{"formula": "bcc-Nb Σ17(223) STGB ([1-10] tilt axis)", "xc": "PBEsol", "remark": "not checked against measurements", "work of separation per unit area [J/m^2]": 4.34}
{"formula": "gas-phase reaction RuCp2 + Si(OH)4 → Ru(OSi(OH)3)Cp + CpH", "case": "second reactant: a molecular model of a silanol, in a model with no Si-H; surface modeled: silica", "xc": "ωB97X-D3(BJ)", "length of the reacting Ru–C bond in the first reactant [Å]": 2.17, "Mayer bond order of the reacting Ru-C bond in the first reactant": 2.44, "Hirshfeld atomic charge on ruthenium in reactant 1 [e]": 0.30, "H–O interatomic distance for the bond undergoing reaction in the second reactant [Å]": 0.96, "Mayer bond order (MBO) of the reactive H–O bond in the second reactant": 0.94}
{"formula": "amorphous 3:1:2 indium-gallium-zinc oxide", "case": "O atom (bonded to 2 In and 1 Zn at 1.96 to 2.22 Å), defect-free, quenched sample 6", "xc": "LAK on r2SCAN geometries", "remark": "such values missed their lab check; a learned potential made the glass; the sign means little, as η is near 1", "¹⁷O C_Q [MHz]": 4.23}
{"formula": "wurtzite ZnO", "sg": "P63mc", "case": "B on Zn's site, charge +1, no free-carrier scattering, 1e20 defects/cm³", "xc": "r2SCAN + T-matrix and Boltzmann transport", "remark": "this method missed its lab check on dopants that give free carriers; the defect's scattering is probably a little low; the longest shear waves are probably too slow", "average phonon-defect scattering rate at 0.5 THz due to force-constant changes only [ns⁻¹]": 0.061, "average phonon-defect scattering rate at 1 THz due to force-constant changes only [ns⁻¹]": 0.64}